With DFT (r2SCAN), we obtain for HfRhAg3O5 (C2/m) a ΔH_f of -1.41 eV/atom.
With r²SCAN+rVV10, we obtain for HfNiSe4 (P-1) a maximum local magnetic moment of 1.20 Bohr magnetons and a μ_0M_s of 0.00 T.
With r²SCAN+rVV10, we obtain for AlCuBi2S5 (Cmc21) a theoretical lowest direct bandgap of 0.39 eV.
With DFT (r2SCAN), we obtain for HfAl2CaO6 (I41/a) a mass per unit volume of 5.52 g/cc, an energy relative to the most stable decomposition products of 49 meV atom⁻¹ and a cohesive energy E_c of 6.71 eV/atom.
With DFT (r2SCAN), we obtain for Pd7Mg4Sb4 (P-43m) a ΔH_f of -0.60 eV/atom.
With r²SCAN+rVV10, we obtain for Zn4PF5 (P31m) a ΔH_f of -1.87 eV/atom.
With DFT (r2SCAN), we obtain for La3Ca2Ge5 (P21/c) a mass per unit volume of 5.42 g/cc, an energy relative to the most stable decomposition products of 28 meV atom⁻¹, a cohesive energy E_c of 4.40 eV/atom and a total density of states (TDOS) at E_F of 0.23 per eV per atom.
With DFT (r2SCAN), we obtain for the (10-12) face of niccolite (nickel arsenide) (no spin) a specific surface energy of 0.98 J/m².